| Formula | Space group | Case | Functional | Remark | Result |
|---|---|---|---|---|---|
| BaAg2TiF8 | P2/m, No. 10 | Ti-site vanadium, 1 in 4 | HSE06 | - | theoretical widest gap near the Fermi level 3.196 eV; theoretical gap between filled and empty levels 3.196 eV; net spin moment of the cell 1 μB; largest spin moment on one atom 0.829 μB |
| AgNb3O8 | Cm, No. 8 | - | HISS | - | bulk modulus 137 GPa |
| InGa4Al3Se8 | P3m1 | Zn substituting for Al (site 1 of 3), 1 in 12 | r²SCAN+D3(BJ) | - | lattice constant a 3.791 Å; lattice constant c 32.26 Å; mean distance from the doped site to its 4 nearest neighbours 2.450 Å; change in volume per atom -0.641 % |
| GaSF | P3m1 | - | HSE06+D3 | - | hole mass (harmonic mean over directions) 0.551 m_e |
| RbZnP | P-6m2 | Te substituting for P, 1 in 12 | HSE06 | doubtful: it includes the strain energy of another functional's geometry | substitution energy 0.34 eV |
| SrInAlTe4 | P4/nbm | (100) surface, 4.1 Å film | HSE12 | - | electron affinity 3.35 eV |
| MgPt4PdSb | P4/mmm | neutral Sb-on-Pt antisite, 28-atom cell, from the pure elements | PBEsol | - | formation energy 0.73 eV |
| Au2Cu2Sn | P4/mbm | - | PET-OMat-S (machine-learned potential) | - | formation energy -0.04 eV/atom |
| RhCo | - | film, in (110) orientation,, about 9 Å thick ({100} on the underlying cubic axes) | HSE06 | - | magnetic moment 1.62 μB/atom |
| CsCl-type RhIn | Pm-3m, No. 221 | Na_Rh center, 1 in 16 | r2SCAN | - | substitution energy 1.38 eV |
| RuPt5 | P4/mmm, No. 123 | - | LDA (VWN) | - | theoretical band gap 0.00 eV |
| Mn2Rh3Sb | P-3m1, No. 164 | (11-20) surface, 8.7 Å film | PBEsol | - | work function 4.71 eV |
| Pd3In7 | Im-3m, No. 229 | Ta_In center (7-fold site), 1 in 28 | r²SCAN+D3(BJ) | - | density of states within about 0.4 eV of the Fermi level 0.274 states/eV per atom |
| Pd2NiAu3Sn6 | C2/m, No. 12 | (1 0 0) surface, 10.8 Å film | PBEsol | - | surface energy 0.90 J/m2 |
| Ca4PtAu | P4/mmm | (101) surface, 12.1 Å film | r²SCAN+D3(BJ) | - | work function 2.72 eV |
| Ca2Au3Bi | P6/mmm, No. 191 | Zr_Ca center (next to 12 Au and 2 Ca), 1 in 12 | PBEsol | doubtful | substitution energy 0.57 eV |
| Sr2Pt2In | C2/c | (010) surface, 8.9 Å film | PBEsol | - | work function 3.12 eV |
| ScAgGa | P63/mmc | Ta substituting for Sc, 1 in 12 | PBEsol | - | substitution energy 1.51 eV |
| Zr4C3P | R-3m, No. 166 | neutral N_i center, 32-atom cell | r²SCAN+SOC | - | density of states within about 0.4 eV of the Fermi level 0.174 states/eV per atom |
| D019 Fe3Ge | P63/mmc | Pb substituting for Ge, 25% Pb | optB86b-vdW | - | density of states within about 0.4 eV of the Fermi level 0.827 states/eV per atom; spin polarisation near the Fermi level -27.32 %; net spin moment of the cell 25.17 μB; largest spin moment on one atom 2.128 μB |
| BaPd2AsBi | Fmmm, No. 69 | - | PET-OMat-S (machine-learned potential) | - | volume 24.6 Å³/atom |
| Pt7Ga2Sn | I4/mmm, No. 139 | (1 0 0) surface, 8.1 Å film | PBEsol | - | density of states within about 0.2 eV of the Fermi level 0.520 states/eV per atom |
| Y2Sb | - | (001) film, about 8 Å thick | HSE06 | - | theoretical band gap 0.00 eV |
| Ta2Pd4Ag2Hg | Cm, No. 8 | - | mBEEF | doubtful: it includes the strain energy of another functional's geometry | energy of mixing from Ta2Pd4Hg3 and Ta2Pd4Ag3 in the C2/m structure -21.48 meV/atom |
| FeCo4Ni2 | R3m | (11-20) surface, 6.1 Å film | PBEsol | - | mean distance to the nearest neighbour 2.359 Å; distance between the film's outermost nuclei 5.014 Å; shortest distance between two atoms 2.318 Å |
| Hf2VS4Te2 | C2/m | sheet, 2 layers | BEEF-vdW | - | spin polarisation near the Fermi level 79.68 %; largest spin moment on one atom 1.526 μB |
| PtTe2 | C2/m, No. 12 | Nb_Pt center, 1 in 12 | optB88-vdW | doubtful: it includes the strain energy of another functional's geometry | substitution energy 0.32 eV |
| Ca2N2I | C2/c, No. 15 | (0 1 0) surface, 6.1 Å film | r2SCAN | - | mean distance to the nearest neighbour 2.097 Å; distance between the film's outermost nuclei 5.065 Å; shortest distance between two atoms 1.295 Å |
| SrIr2Ge2 | I4/mmm | (100) surface, 6.3 Å film | HSE06 | doubtful: it includes the strain energy of another functional's geometry | surface energy 1.50 J/m2 |
| Mo2GaB | P63/mmc | (11-20) surface, 7.7 Å film | PBEsol | - | density of states within about 0.2 eV of the Fermi level 0.647 states/eV per atom |
| SrCaScAgTe4 | P2/m, No. 10 | - | optB88-vdW | doubtful: the cell and its end members may not have kept one structure | energy of mixing from Ca2ScAgTe4 and Sr2ScAgTe4 in the P2/m structure -15.06 meV/atom |
| BaFeP | P4/nmm, No. 129 | neutral V_Fe center, 24-atom cell, from the pure elements | LDA | doubtful: it includes the strain energy of another functional's geometry | formation energy 1.99 eV |